{"compound": "TaSiAs", "space_group": "P4/nmm", "system": "Mn_Ta, on 1 of 8 sublattice sites", "method": "PET-OMat-S (machine-learned potential)", "ΔE_sub [eV]": 1.68}